DFT (r2SCAN) run on tetragonal Ga2PdCaGe in No. 107, (100) facet, 4.1 Å film finished: surface energy per unit area = 1.02 J m-2